Computed values

crystal; symmetry; system; method; remark; result
Zr6VTe2; P-62m, no. 189; -; r²SCAN; -; net magnetization 0.00 Bohr magnetons per atom
YSc4Pd5; P4/mmm, no. 123; -; r²SCAN; -; DOS at the Fermi level 0.52 per eV per atom
CuPdAsO6; P-31c, no. 163; -; r²SCAN; -; "modulus of elasticity in shear 60.5 GPa; elastic modulus (E) 162 GPa; Poisson's coefficient ν 0.34; density 6.32 g cm⁻³; bulk modulus B 162 GPa; A^U 2.9"
AgSb2Se4; C2/m; -; r2SCAN+rVV10; -; "shortest Ag–Se distance 2.73 Å; shortest Sb–Se distance 2.76 Å"
AgZnAl; P3m1, no. 156; -; r²SCAN; -; DOS at the Fermi level 0.29 per eV per atom
Cu15Al4Sn; P4/mmm, no. 123; 119Sn Mössbauer spectrum; r²SCAN; -; "isomeric shift of Sn referred to CaSnO3 or SnO2 1.50 mm/s; QS(Sn) -0.14 mm/s; Vzz(Sn) 1.75 ×10²¹ V/m²; ηQ(Sn) 0.00"
SrIrGe; P-6m2, no. 187; -; r²SCAN; -; "wavelength at the reflectance minimum 430 nm; reflectance at the local minimum of the reflection spectrum 49 %"
La3Ge4Si2; C2/m, no. 12; -; r²SCAN; -; "average partial charge on lanthanum by Bader partitioning 1.46 e; average partial charge on germanium by Bader partitioning -0.79 e; average partial charge on silicon by Bader partitioning -0.60 e"
Ti4V4Mo3; C2/m; -; r²SCAN; -; "fractional change in magnetic moment per fractional change in volume 6.96; bulk modulus B 148 GPa"
ordered Fe2Ga0.5Al2.5; Pmmm, no. 47; -; r²SCAN; -; mean atomic volume 12.9 Å³ per atom
CaAu6In; Pm-3, no. 200; -; r²SCAN; -; "unscreened plasma energy of the conduction electrons 5.60 eV; position of the lowest plasmon resonance 9.54 eV; plasmonic FOM (−Re ε/Im ε) at 633 nm 0.74; fraction of incident sunlight absorbed by an opaque specimen 33 %; T_lum (film thickness 10 nm) 34 %; average interband ε₂ between 800 and 2500 nm 40"
Zr3Ir2PtAl3; P-62m; -; r²SCAN; -; average interband ε₂ between 800 and 2500 nm 27
NiRu4Ir4; I4/mmm, no. 139; -; r²SCAN; -; "volume-normalised absorption cross-section of a small spherical particle in water over 400–700 nm 6.6 μm²/μm³; volume-normalised absorption cross-section of a small spherical particle in water over 700–1350 nm 1.6 μm²/μm³"
Cs2ZnGeTe4; I-42m, no. 121; -; r2SCAN + SOC; -; "spin splitting of the valence band 0.00 meV; magnitude of the conduction-band spin splitting 0.00 meV; spin-splitting strength α in the conduction band 0.12 eV Å"
Ca6ZnSi2; Immm, no. 71; -; r²SCAN; -; formation energy from the elements -0.34 eV atom⁻¹
ErCo9Si2; I41/amd; -; r²SCAN; 4f levels left out; computed VBM–CBM gap 0.00 eV
SrYS2; P4/mmm, no. 123; -; r²SCAN; -; mean atomic volume 23.8 Å³ per atom
Sc3ZrSn2N2; P3m1; -; r²SCAN; -; "Vzz(Zr) 2.43 ×10²¹ V/m²; ηQ(Zr) 0.00; magnitude of the Zr quadrupole coupling constant 10.4 MHz; highest-frequency Zr NQR line 3.11 MHz"
CeGdH2Cl4; P-6m2; -; HSE; -; computed lowest direct bandgap 4.21 eV
CsCoCl3·2H2O; Pcca, no. 54; -; r2SCAN+U shifted to the HSE06 gap; -; "index of refraction for a-polarized light (589 nm) 1.71; n (E ∥ b, λ = 589 nm) 1.64; refractive index for 589 nm light polarised parallel to the c-axis 1.67"
C4H6N4; C2/c, no. 15; -; r2SCAN+rVV10; -; "shortest H–N distance 1.02 Å; shortest C–H distance 1.08 Å; shortest C–N distance 1.33 Å"
NiPtF6; P-31c, no. 163; -; r2SCAN+U; -; "mh* (ab plane) 7.0 m₀; mh* (∥ c) 5.7 m₀"
MgZr2Ir9; P4/mmm, no. 123; -; r²SCAN; -; magnitude of the Ir spin magnetic moment with spin-orbit coupling 0.00 Bohr magnetons
Cs3LiTh3Te8; R-3m, no. 166; -; r2SCAN+rVV10; -; "energy above the hull (EAH) 74 meV per atom; crystal binding energy relative to isolated atoms 4.26 eV atom⁻¹; density 5.48 g cm⁻³; formation enthalpy with spin-orbit coupling -1.387 eV atom⁻¹"
MgTa2Ir2; P4/mbm, no. 127; -; r²SCAN; -; "Ta 5d partial density of states at the Fermi level per eV per Ta atom 0.84; Ir 5d partial density of states at the Fermi level per eV per Ir atom 0.33"
Sr2TiPt4Ge3; P-4m2; -; r²SCAN; -; mean atomic volume 19.7 Å³ per atom
Sr3CaIr2O9; P21/c, no. 14; -; r²SCAN; -; "magnitude of the Ir spin magnetic moment with spin-orbit coupling 0.74 Bohr magnetons; magnitude of the O spin magnetic moment with spin-orbit coupling 0.14 Bohr magnetons; net spin moment μS from a spin-orbit calculation 3.61 μB per formula unit"
Y10Ga3Si3; P-62m, no. 189; -; r²SCAN; -; DOS at the Fermi level 0.45 per eV per atom
SrPtIn4; Pmma; -; r²SCAN; -; "spectral width of the indefinite-permittivity range 0.00 eV; average interband ε₂ between 800 and 2500 nm 38"
Fe2Co4GaSi; R-3m, no. 166; -; r²SCAN; -; "interband imaginary permittivity ε″ at 3 eV 14; interband imaginary permittivity ε″ at 5 eV 6.5"
Na2CaPbCl8; P2/m, no. 10; -; r2SCAN+rVV10; -; "mh at 16° to the (100) plane normal 5.9 m₀; hole effective mass at 16° from the c axis 10 m₀; b-axis hole mass mh,b 48 m₀"
ordered HgTe0.5Se0.5; R3m, no. 160; -; r2SCAN+rVV10; -; "shortest Hg–Se distance 2.65 Å; shortest Hg–Te distance 2.79 Å"